{"formula": "1L SiGeSeTe (SnS-type, top Si/Te, bottom Ge/Se)", "case": "in a form with no polar shift, on the polar form's lattice", "xc": "r2SCAN+rVV10", "remark": "not checked against measurements; the gap closes away from the polar form, so it's sensitive to the k-mesh", "relative energy E_rel with the polar configuration as reference [meV per 4-atom cell]": 223.53}
{"formula": "one monolayer of Ge2SSe in the SnS structure type, oriented with Ge,S above and Ge,Se below", "case": "in a form with no polar shift, on its own relaxed lattice", "xc": "DFT-PBEsol", "remark": "not checked against measurements", "relative energy E_rel with the polar configuration as reference [meV per 4-atom cell]": 41.92}
{"formula": "an SnS-type monolayer of Si2SeTe (Si and Se above, Si and Te below)", "case": "in a form with no polar shift, on its own relaxed lattice", "xc": "DFT (LDA)", "remark": "not checked against measurements; rough, as the gap is nearly or fully closed; the gap closes away from the polar form, so it's sensitive to the k-mesh; the gap closes, so it's sensitive to the k-mesh", "relative energy E_rel with the polar configuration as reference [meV per 4-atom cell]": 49.45}
{"formula": "an SnS-type monolayer of SiS", "case": "in a form with the polar displacement along the diagonal, on its own relaxed lattice", "xc": "DFT-PBEsol", "remark": "not checked against measurements; the gap closes away from the polar form, so it's sensitive to the k-mesh; the gap closes, so it's sensitive to the k-mesh", "relative energy E_rel with the polar configuration as reference [meV per 4-atom cell]": 140.08}